ZrTa2NbN4(11-20) slab [P-6m2, no. 187], 4.5 Å slab | HSE06 hybrid DFT | D(E) averaged from about 0.2 eV below to about 0.2 eV above EF 0.478 states/eV per atom
Mn3Ga [P21/m, no. 11], Al-for-Ga substitution (Al_Ga), 1-in-8 replacement | r2SCAN meta-GGA | ΔE_sub -0.54 eV
Ru2FeAl [R-3m, no. 166], Hf-for-Fe substitution (Hf_Fe), 1-in-8 replacement | DFT (PBEsol) | ΔE_sub -1.78 eV
CaNiAsN(100) slab [P4/nmm, no. 129], 7.3 Å slab | HSE06 hybrid DFT (remark: doubtful: it includes the strain energy of another functional's geometry) | specific surface energy 1.09 J m-2
SrRh2Zn [R-3m] | PET-MAD-S 1.6 (machine-learned potential) | GH 35.98 GPa | Young's modulus E in the Hill approximation 93.15 GPa | second-order elastic constant C11 211.5 GPa | second-order elastic constant C12 78.70 GPa | second-order elastic constant C13 16.06 GPa | second-order elastic constant C33 103.1 GPa
NiSi2 [Fm-3m], Be substituting for Ni, 1 in 8 | DFT (PBEsol) | ΔE_sub 2.11 eV
Sc2AlN [P63/mmc, no. 194] | DFT (PBEsol) | D(E) averaged from about 0.4 eV below to about 0.4 eV above EF 0.587 states/eV per atom | GH 78.80 GPa | Young's modulus E in the Hill approximation 191.5 GPa | second-order elastic constant C11 220.3 GPa | second-order elastic constant C12 64.26 GPa | second-order elastic constant C13 52.29 GPa
TaNbSn(100) slab [I4mm, no. 107], 8.8 Å slab | r2SCAN+SOC | work function φ 3.94 eV
LiGeBiTe3 [P3m1, no. 156] | PET-OMat-S (machine-learned potential) (remark: without LO-TO splitting) | ω_max(Γ) 212 cm-1
InSn2Sb(110) slab [I-42d, no. 122], 7.0 Å slab | DFT-LDA | D(E) averaged from about 0.2 eV below to about 0.2 eV above EF 0.239 states/eV per atom
Mg3S2Se(010) slab [Cc, no. 9], 6.1 Å slab | DFT (PBEsol) | conduction band minimum below the vacuum level 3.20 eV
Mn2Ni3Si [P63/mmc], In substituting for Si, 1 in 6 | MACE-MPA-0 (machine-learned potential) | ΔE_sub 2.44 eV